Computed values

Q: What does r2SCAN+rVV10 give for triclinic Rb₃Na₃Gd₂Br₁₂ (space group P1, triclinic) (remark: the magnetic order is undecided)?
A: The total magnetic moment per atom is 0.70 μB per atom.

Q: What does HSE06 hybrid DFT give for monoclinic KLaP₂S₆ (space group Pc, monoclinic)?
A: The calculated bandgap is 3.67 eV.